DFT results

formula & space group & case & functional & remark & result \\
\hline
Mg$_3$ZnO$_4$(010) surface & Cm, No. 8 & d$_{slab}$ = 8.2 Å & r²SCAN+D3(BJ) & - & E$_{surf}$ 1.66 J/m2 \\
Ni$_2$B (dinickel boride) & I4/mmm, No. 139 & - & BEEF-vdW & - & DOS near E$_F$ (about ±0.4 eV) 0.428 states/eV per atom \\
ZrSn$_2$S$_6$ & P$\bar{3}$1m, No. 162 & free-standing 2D crystal, 2L & HSE06+D3 & - & mean distance to the closest neighbouring atom 2.557 Å; thickness d from the bottommost to the topmost atom 9.074 Å; mean interlayer spacing ⟨d⟩ 6.172 Å \\
Na3Li2SbO5 & Cm & - & HSE06 & - & formation enthalpy -1.70 eV/atom \\
BaPb$_2$Nb$_2$O$_8$ & R3m, No. 160 & - & mBJ & - & CBM effective mass 2.06 mₑ \\
Na$_2$AgI$_3$ & C2/m, No. 12 & - & r²SCAN & - & bulk modulus B 22 GPa \\
W$_2$SeTe$_3$ & - & Mo atom occupying a W lattice site (next to 2 Se and 4 Te) in a sheet, substituted fraction x = 1/12 & HSE06 & doubtful & electron affinity 3.70 eV \\
GaBP$_2$(11$\bar{2}$0) surface & P3m1, No. 156 & d$_{slab}$ = 8.7 Å & PBEsol & - & calculated minimum direct energy gap 1.009 eV \\
SrHg$_2$In$_2$ & I4/mmm, No. 139 & Sn atom occupying an In lattice site, substituted fraction x = 1/10 & PET-MAD-S 1.6 (machine-learned potential) & - & substitutional energy 0.19 eV \\
La$_2$CuSi$_2$ & C2/m, No. 12 & - & r²SCAN-L & - & DOS near E$_F$ (about ±0.4 eV) 0.616 states/eV per atom \\
In$_2$GaPAs$_2$ & Pm, No. 6 & Ge atom occupying an As lattice site (site 4 of 4), substituted fraction x = 1/8 & optB88-vdW & doubtful: it includes the strain energy of another functional's geometry & substitutional energy 1.02 eV \\
macedonite (lead titanate) & - & As atom occupying an O lattice site (1-fold site), substituted fraction x = 1/18 & OFR2 & - & total magnetic moment per cell 1 μ_B; maximum spin magnetic moment on a single atom 0.255 μ_B \\
BaMg$_3$(0001) surface & P6$_3$/mmc, No. 194 & d$_{slab}$ = 8.1 Å & HSE06 & doubtful: it includes the strain energy of another functional's geometry & E$_{surf}$ 0.47 J/m2 \\
MoRu$_2$ & - & slab model of the (0001) surface, approx. thickness 13 Å, Co instead of the outermost Ru & PBEsol+SOC & - & workfunction 4.42 eV \\
Hf$_2$ZrSnS$_8$ & Pm, No. 6 & free-standing 2D crystal, 1 layer thick & PET-OMAD-S+D3(BJ) (machine-learned potential) & - & cleaving energy 0.60 J/m2 \\
Ag2CuAl2 & R3m & neutral Cu vacancy, 35-atom cell, from the pure elements & PET-OMat-S (machine-learned potential) & - & defect formation energy 0.78 eV \\